Within RPBE, Cu-for-Al substitution at the (101)[010] symmetric tilt grain boundary in the θ phase CuAl2 (one antisite atom per 0.92 nm²) (remark: not checked against measurements; a lower structure of the clean boundary exists) is found to have an E_seg(free surface) − E_seg(interface) per antisite atom in the Rice-Wang model, with E_seg negative if bound and the most stable site on either fracture surface of 0.39 eV.